First-principles data

| compound | symmetry | case | method | single-axis r.m.s. atomic displacement √⟨u²⟩ of Ag at T = 298 K (r2SCAN with van der Waals correction) [Å] |
|---|---|---|---|---|
| AgScS2 | R3m | element: Ag | r2SCAN+rVV10, harmonic | 0.259 |